First-principles data

According to r2SCAN meta-GGA, La$_{5}$ScIn$_{6}$ [Immm, #71] has a d$_{NN}$(Sc–In) of 3.12 Å and a d$_{NN}$(La–In) of 3.30 Å.